## interstitial O near the interface of amorphous HfO2 on amorphous In3GaZn2O8, 5.4 Å into the amorphous In3GaZn2O8 from interface 2, bonded to 2 O at charge +2, bonded to 2 In + 1 Zn at charge -2
r2SCAN results
remark: one site in one model; one charge is only metastable; the glass itself may hold the carrier; its depth differs with its charge; the same calculation in HSE06 missed its lab check
transition level above valence band of amorphous In3GaZn2O8 (+2/0): -0.09 eV
transition level above valence band of amorphous In3GaZn2O8 (+1/0): -0.22 eV

## near-interface O vacancy with 2 N substituted for 2 O beside it, for amorphous Al₂O₃ on amorphous In₃GaZn₂O₈, d_int = 0.4 Å (in a-In₃GaZn₂O₈, from interface #1)
HISS results
remark: one site in one model; a metastable level in HSE06; the glass itself may hold the carrier; involves a charge at which two N have bonded as N2 or its anion; includes a wider rearrangement of the stack; an unsure charge correction; the same calculation in HSE06 missed its lab check
transition level above valence band of amorphous In3GaZn2O8 (+5/+4): 2.39 eV